Within WC, MgHgPbSiP₄ (space group #82) (remark: doubtful: it includes the strain energy of another functional's geometry) is found to have an alloy formation enthalpy from the I4̄ parent compounds MgHgSi₂P₄ and MgHgPb₂P₄ of 2.424 meV atom⁻¹.
BeAg₂I₄(101) (space group #121) (5.6 Å film) was studied in hybrid DFT (HSE06), where its IP equals 6.7 eV.
Within r²SCAN+rVV10, alpha-copper(II) orthovanadate is found to have a highest spin magnetic moment among all atomic sites of 0.691 μ_B.
Within HSE06+D3(BJ), Se substituting for Cl (2-fold site) in TaOCl2Br (space group C2/m) (1 in 12) is found to have a computed maximum bandgap in the neighbourhood of the Fermi energy of 2.202 eV, a computed energy separation between the highest filled and lowest empty states of 2.202 eV, a net magnetic moment of the simulation cell (spin only) of 1 μ_B and a highest spin magnetic moment among all atomic sites of 0.684 μ_B.
A chlorine substitutional on tellurium (ClTe) in a sheet of Sc₂PTe₂ (12.5% Cl) was studied in DFT (r2SCAN), where its N(E) within ~0.4 eV of EF equals 0.393 states/eV per atom.
A hafnium substitutional on yttrium (HfY) in a sheet of Y₂CI₂ (1 in 14) was studied in DFT (r2SCAN) (remark: doubtful), where its net magnetic moment of the simulation cell (spin only) equals 0.331 μ_B and its highest spin magnetic moment among all atomic sites equals 0.012 μ_B.
ruthenium diboride(100) (space group #59) (8.6 Å film) was studied in DFT (r2SCAN), where its N(E) within ~0.2 eV of EF equals 0.272 states/eV per atom.
A lanthanum substitutional on yttrium (LaY) in Ba₂YB₂O₆Cl (space group #11) (1 in 4) was studied in PET-OMat-S (machine-learned potential), where its substitution energy E_sub equals 0.4 eV.